Simulation summary

crystal  symmetry  theory  remark  result
Pb2B2SiO7  P-421m  SevenNet-0 (machine-learned potential)  -  VRH shear modulus G 58.09 GPa; Hill Young's modulus E_H 151.8 GPa; c11 223.8 GPa; c12 92.00 GPa; c13 86.97 GPa; c33 200.6 GPa
IrPtCo₈  P3m1  SevenNet-0 (machine-learned potential)  -  VRH shear modulus G 69.67 GPa; Hill Young's modulus E_H 189.4 GPa; c11 369.6 GPa; c12 235.0 GPa; c13 128.4 GPa; c33 326.3 GPa
HfY₅N₆  C2/m  MACE-MPA-0 (machine-learned potential)  -  VRH shear modulus G 126.6 GPa; Hill Young's modulus E_H 304.9 GPa; Poisson's ratio (Hill) 0.204; polycrystalline longitudinal elastic wave velocity v_l 7.016 km/s; transverse sound velocity v_t of the polycrystalline aggregate 4.277 km/s; Θ_D (elastic) 581.7 K
AuBiF₆  Fm3̄m  MACE-MPA-0 (machine-learned potential)  -  VRH shear modulus G 8.60 GPa; Hill Young's modulus E_H 24.71 GPa; Poisson's ratio (Hill) 0.436; polycrystalline longitudinal elastic wave velocity v_l 3.863 km/s; transverse sound velocity v_t of the polycrystalline aggregate 1.301 km/s; Θ_D (elastic) 159.1 K
Pd₅V  Cmmm  PET-OMat-S (machine-learned potential)  -  VRH shear modulus G 71.93 GPa; Hill Young's modulus E_H 189.5 GPa; Poisson's ratio (Hill) 0.317; polycrystalline longitudinal elastic wave velocity v_l 4.979 km/s; transverse sound velocity v_t of the polycrystalline aggregate 2.575 km/s; Θ_D (elastic) 349.0 K
D03 GaMn₃  -  MACE-MPA-0 (machine-learned potential)  not the ground state  VRH shear modulus G 60.44 GPa; Hill Young's modulus E_H 157.2 GPa; E − E(P63/mmc) 25.21 meV per atom; Poisson's ratio (Hill) 0.301
ZnCd₆S₃Te₄  R3m  PET-MAD-S 1.6 (machine-learned potential)  -  VRH shear modulus G 14.54 GPa; Hill Young's modulus E_H 39.46 GPa; c11 70.47 GPa; c12 33.92 GPa; c13 31.66 GPa; c33 78.73 GPa
ScTiPbN  P-3m1  PET-MAD-S 1.6 (machine-learned potential)  -  VRH shear modulus G 69.40 GPa; Hill Young's modulus E_H 172.8 GPa; c11 218.1 GPa; c12 82.95 GPa; c13 51.62 GPa; c33 211.1 GPa